DFT results

Within HSE06 on r²SCAN+rVV10 geometries, a free-standing HfO2 slab (parent phase: monoclinic P21/c, orientation: (100), cation layers: 6) (each surface carrying 2 added HCl per 27 Å²) (remark: not checked against measurements; sensitive to the arrangement of H; the k-mesh can miss a band edge) is found to have an ionisation energy (mean of both faces) of 8.54 eV, an electron affinity (mean of both faces) of 3.58 eV and a theoretical band gap (counting any surface states) of 4.96 eV.